Calculated properties

Sb2Te3, recoiling Sb atom, tetradymite structure, bonded to 6 Te, 140-atom cell at 0 K, at r2SCAN+rVV10's lattice, kicked about 3° off the line of one of its bonds, away from that neighbour, 3° from pointing at a bonded neighbour, 127° from the c axis, on a line that passes 0.2 Å from the Te atom 3.2 Å ahead, one trajectory after a recoil of 22.6 eV | r²SCAN molecular dynamics | kinetic energy of the primary knock-on atom at 864.93 fs: 0.14 eV
MoS2, recoiling S atom, 2H polytype, bonded to 3 Mo, 150-atom cell at 0 K, at r2SCAN+rVV10's lattice, kicked along [-1 0.24 0.76 0.03], 38° from pointing at a bonded neighbour, on a line that passes 0.9 Å from the S atom 3.0 Å ahead, one trajectory after a recoil of 18.8 eV | r²SCAN molecular dynamics | kinetic energy of the primary knock-on atom at 4.27 fs: 17.34 eV | kinetic energy of the primary knock-on atom at 5.37 fs: 16.43 eV | kinetic energy of the primary knock-on atom at 7.67 fs: 13.99 eV | kinetic energy of the primary knock-on atom at 11.56 fs: 10.02 eV | kinetic energy of the primary knock-on atom at 17.62 fs: 8.53 eV | kinetic energy of the primary knock-on atom at 27.36 fs: 7.23 eV
MgO in Fm-3m, recoiling Mg atom, bonded to 6 O, 184-atom cell at 0 K, kicked along [-1 -0.88 -0.23], 42° from pointing at a bonded neighbour, on a line that passes 0.6 Å from the Mg atom 2.9 Å ahead, one trajectory after a recoil of 74 eV | r²SCAN molecular dynamics | kinetic energy of the primary knock-on atom at 386.51 fs: 0.02 eV
GaSb in F-43m, Ga primary knock-on atom (PKA), 4-fold coordinated by Sb, 144 atoms in the cell, 0 K, knock-on direction ≈3° from [100] and 53° from an outward bond vector, Sb atom 4.7 Å ahead and 2.0 Å off that line, one run with recoil energy 13.1 eV | r²SCAN molecular dynamics | kinetic energy of the primary knock-on atom at 6.76 fs: 12.48 eV | kinetic energy of the primary knock-on atom at 8.67 fs: 12.12 eV | kinetic energy of the primary knock-on atom at 12.59 fs: 11.23 eV | kinetic energy of the primary knock-on atom at 18.79 fs: 9.79 eV | kinetic energy of the primary knock-on atom at 25.42 fs: 8.64 eV | kinetic energy of the primary knock-on atom at 39.62 fs: 7.81 eV